Formula & Symmetry & System & Theory & Remark & Result \\
\hline
rubidium beryllium fluoroborate & R3̄c & electron transport & HSE06 + spin-orbit coupling & - & Seebeck coefficient at 300 K (doping 1e+18 per cm³) -416 μV/K; Seebeck coefficient at 300 K (doping 1e+19 per cm³) -224 μV/K; Seebeck coefficient at 300 K (doping 1e+20 per cm³) -73 μV/K \\
Nb₂P₄O₁₅ & P2₁ & hole-type charge carriers & r²SCAN + spin-orbit coupling & The holes are so heavy that they may hop rather than move in bands, which the calculation assumes & Seebeck coefficient at 300 K (doping 1e+18 per cm³) 748 μV/K; Seebeck coefficient at 300 K (doping 1e+19 per cm³) 550 μV/K; Seebeck coefficient at 300 K (doping 1e+20 per cm³) 351 μV/K; Seebeck coefficient at 300 K (doping 1e+21 per cm³) 146 μV/K \\